Simulation summary

Crystal  Case  Method  Calculated band gap [eV]
CaY3  (0001) slab, approximately 11 Å in thickness, {0001}-oriented with respect to the parent hexagonal axes  hybrid DFT (HSE06)  0.00